| crystal | symmetry | case | theory | isotropic part of the ¹⁷O hyperfine tensor [MHz] | anisotropic ¹⁷O hyperfine coupling constant b (A∥ = a + 2b) [MHz] | ¹⁷O NQCC [MHz] | ∫(ρ↑ − ρ↓) dV over the atom's Voronoi cell [electrons] |
|---|---|---|---|---|---|---|---|
| monoclinic hafnia | P2_1/c | tin–titanium complex (Sn_Hf–Ti_Hf), charge +1, spin 1/2, about C1 symmetry, nucleus: O with 3 Hf at 2.03 to 2.15 Å, 2.72 Å from the atom with the most spin | DD-PBE0 on HSE06 geometries | -6.67 | -7.37 | 0.84 | 0.042 |